1. Cd<sub>5</sub>STe<sub>3</sub>Se (Cm, no. 8): DFT (r2SCAN) Se–neighbour distance averaged over the 6 closest atoms 2.919 Å, Te–neighbour distance averaged over the 6 closest atoms 3.020 Å
2. ScFe<sub>4</sub>P<sub>2</sub> (P4<sub>2</sub>/mnm, no. 136), Pt incorporated on the Fe sublattice (Pt<sub>Fe</sub>), 1 out of 16: DFT (r2SCAN) a-axis length 7.202 Å, c-axis length 3.568 Å, mean dopant-site bond length (CN = 9) 2.592 Å, volume change per atom 1.130 %
3. Pd<sub>4</sub>Ag (Immm, no. 71): EAM (force field) volume per atom 15.1 Å³/atom
4. Sr<sub>8</sub>RhAu<sub>2</sub> (C2/m, no. 12): DFT-PBEsol calculated VBM–CBM gap 0.00 eV